DFT results

According to LDA, Pb₂TiSnO₆ (Pmm2, No. 25) (+1.5% biaxial strain in (001), no Poisson relaxation) has a mean electron effective mass of 0.63 electron masses.
At the PBE level, Cd₂Zn₂Se₃Te (Pmm2, No. 25) shows a mean electron effective mass of 0.06 electron masses.
At the r²SCAN level, cubic SrSnO3 (Pm-3m) (at 7.5 GPa) shows a mean electron effective mass of 0.23 electron masses.
At the LDA level, WMoS₄ (P6̄m2, No. 187) ((0001) plane strained biaxially by +3%) shows a mean electron effective mass of 0.58 electron masses.
At the PBEsol level, Ba₃SrZr₂O₈ (Amm2, No. 38) (remark: doubtful) shows a mean electron effective mass of 0.52 electron masses.
At the PBEsol level, Mg₄SnSe₄Te (R3m, No. 160) shows a mean electron effective mass of 0.25 electron masses.
According to PBE, TiGe₂O₆ (C2, No. 5) ((010) plane strained biaxially by -2%) has a mean electron effective mass of 1.33 electron masses.
According to PBE+D3, AgInSTe (I2₁2₁2₁, No. 24) has a mean electron effective mass of 0.06 electron masses.
At the SCAN level, Al2BP3 (P3m1) shows a mean electron effective mass of 0.35 electron masses.
According to PBE, Ca₂TiGeN₄ (I4̄, No. 82) ((001) plane strained biaxially by -1%) has a mean electron effective mass of 0.90 electron masses.
At the rSCAN level, AlBN₂ (R3m, No. 160) shows a mean electron effective mass of 0.42 electron masses.
At the r²SCAN level, SnSiO₄ (P2₁/c, No. 14) shows a mean electron effective mass of 0.32 electron masses.
According to PBEsol, ScInO₃ (P6₃/mmc, No. 194) has a mean electron effective mass of 0.33 electron masses.
According to PBEsol, tetragonal ZrOS (P4/nmm) (+1.5% biaxial strain in the (001) plane, other dimensions held) has a mean electron effective mass of 0.44 electron masses.
At the PBEsol level, CoAlO3 (R-3) (at 6 GPa) shows a mean electron effective mass of 1.72 electron masses.
At the r²SCAN level, YAlN₂ (P3m1, No. 156) shows a mean electron effective mass of 0.26 electron masses.
According to PW91, ScGaAl2N4 (Pm) (+3.6% shear strain between [001] and [010]) has a mean electron effective mass of 0.31 electron masses.
According to PBE+U, SrAl₂SnO₆ (I4̄2m, No. 121) has a mean electron effective mass of 0.32 electron masses.
According to LDA, In₂AlN₃ (Immm, No. 71) (at the lattice parameters of Sc₂AlN₃) has a mean electron effective mass of 0.30 electron masses.
At the PBE+D3(BJ) level, a two-dimensional structure of Bi₄S₃Te₃ (+2.4% equibiaxial in-plane strain) shows a mean electron effective mass of 0.13 electron masses.
According to PBE, In2AlGaSe6 (P1) (on the lattice of In2AlGaS6) has a mean electron effective mass of 0.14 electron masses.
At the PBEsol level, Ga₃AlO₆ (Cm, No. 8) (+2% strain applied along the [010] axis) shows a mean electron effective mass of 0.27 electron masses.
According to PBEsol, SnSi₅ (P2₁/m, No. 11) (+2% biaxial strain in (001), no Poisson relaxation) (remark: doubtful: the gap is so narrow that the bands may be inverted) has a mean electron effective mass of 0.32 electron masses.
At the TPSS level, Pb₂SSe (P4̄m2, No. 115) shows a mean electron effective mass of 0.46 electron masses.